Computed values

## orthorhombic IrSi (010)/trigonal SiO2 (10-10), lattice match 2
r²SCAN+rVV10 with HSE06 band edges results
remark: this method failed a lab check: a barrier's change between two metals on one substrate
n-SBH: 3.70 eV
p-SBH: 4.16 eV

## I41/amd NbBO4(110) on P42/mnm TiO2(101)
r²SCAN+rVV10 with HSE06 band edges results
valence band offset ΔEv (positive if lower in TiO2): -0.345 eV
conduction band offset ΔEc (positive if lower in TiO2): 0.583 eV